DFT results

With DFT-PBE, we obtain for Be5O2N2 (P-4m2) a formation enthalpy of -1.70 eV atom⁻¹.

Calculations on NaTcO(PO4) (C2/c) with DFT-HSE06 yield a formation enthalpy of -2.06 eV atom⁻¹.

Calculations on LiEuCdIn (F-43m) with DFT-r2SCAN yield a formation enthalpy of -0.42 eV atom⁻¹.

With DFT-r2SCAN, we obtain for Li3Co2Ga4 (P-3m1) a formation enthalpy of -0.22 eV atom⁻¹.